Calculated properties

Formula & Case & Method & Remark & Result \\
\hline
bilayer of a-Al$_2$O$_3$ on top of a-SiO$_2$ & O atom (bonded to 4 Al at 1.80 to 2.13 Å; 2.4 Å into the amorphous Al2O3 from the interface) in a stack & HSE06 ΔSCF & atoms' shifts narrowly missed their lab check; one small model of the interface & oxygen 1s binding energy minus its average over the interior of the amorphous Al$_2$O$_3$ layer -0.01 eV \\
the aqueous cleavage of the Si-N bond of Si(NHSiH3)3-NH2 (a cluster model of silicon nitride) by F⁻ & 3 further explicit waters, etchant at 1 mol/L, associative path & LC-ωPBE-D3(BJ)/SMD//B3LYP-D4 & this method missed its lab check & Gibbs free energy of the reactant complex relative to the separated reactants at 25 °C 31.0 kJ mol⁻¹; ΔG$_{TS1}$ relative to the sum of the isolated reactants (Si–F bond making, T = 25 °C) 59.0 kJ mol⁻¹; relative Gibbs energy of intermediate 1 (adduct, 25 °C, separated reactants = 0) 50.9 kJ mol⁻¹; Gibbs free energy of the second intermediate (adduct) relative to the separated reactants at 25 °C 42.4 kJ mol⁻¹; ΔG(TS3, Si–N cleavage) vs. separated reactants at 25 °C 72.8 kJ mol⁻¹; free energy of the product complex with respect to the isolated reactants at 25 °C -5.2 kJ mol⁻¹ \\
aqueous-phase scission of the gallium–oxygen bond in GaF$_2$(H$_2$O)-OGa(OH)$_2$(H$_2$O) (a molecular model for Ga$_2$O$_3$) by the F⁻ ion & 1 M etchant, 3 more waters treated explicitly, bond from the metal to the incoming group forms first & ωB97M-V/SMD//B3LYP-D4 & this method missed its lab check; includes the metal's uptake of water; the metal may hold too few waters; forms with a further bridge, which can be much lower, were left out & reactant complex (RC) electronic energy relative to infinitely separated reactants -85.5 kJ mol⁻¹; TS1 electronic energy relative to the free reactants (Ga-F bond forms) -77.4 kJ mol⁻¹; electronic energy of the intermediate (bond intact, new non-water ligand on the metal) relative to separated reactants -117.7 kJ mol⁻¹; relative electronic energy of TS2 (Ga-O scission, separated reactants as zero) -83.8 kJ mol⁻¹; electronic energy of the product complex relative to the isolated reactants -96.1 kJ mol⁻¹ \\
gas-phase dissociative ionization e⁻ + AlMe(NMe3) → Al(NMe3)⁺ + CH3 + 2 e⁻ & - & B2GP-PLYP-D3(BJ)//ωB97X-D3(BJ) & not checked against measurements & thermochemical onset at 0 K 7.42 eV \\
clean NiSi(010) (Pnma setting, b the shortest axis) & F atom (bonded to Si of the surface; one of 2 alike) of reacted XeF2 (split into Xe (on Ni) and 2 × F (on Si)), surface coverage 0.89 nm⁻² & r2SCAN ΔSCF on r2SCAN+rVV10 geometries & its lab check passed, but had no case like this; the thin slab distorts; the surface is metastable, as it has a lower form; other products may be lower & F 1s BE (vs. E$_F$, one-point calibration to experiment) 685.06 eV \\
one Na atom on free-standing monolayer 1H-TaS2 with O in place of one S of the upper face & where it lands from below & rev-vdW-DF2 & the same calculation in r2SCAN+rVV10 missed its lab check & signed height from the midplane of the layer, positive above -3.53 Å \\
an extra Mo atom in phosphosilicate glass with one P to eight Si & charge +2, Fermi level at mid-gap, mean over cells' lowest sites & HSE06 on r2SCAN geometries & not checked against measurements; the glass is a bond-switching model & solution energy relative to a free Mo atom -1.75 eV \\
bare Mo(110) & reaction MoCp2H2 → MoH(C5H5)2* + H* (MoCp2H2 = bis(cyclopentadienyl)dihydridomolybdenum) at a full inhibitor layer of butanethiol (bound by BuSH → C4H9S* + ½ H2; 5.9 per nm²), less one molecule per cell,, 1.54 nm² cell & optB88-vdW//r2SCAN+rVV10 & not checked against measurements; from a constrained structure, not a true saddle; the inhibitors move aside, over an unknown barrier; the top may be a constrained point on the way into the layer & transition-state energy referenced to the reactants at infinite separation 0.77 eV; ΔE$_{TS}$, inhibited minus uninhibited surface, each at its best site 3.52 eV \\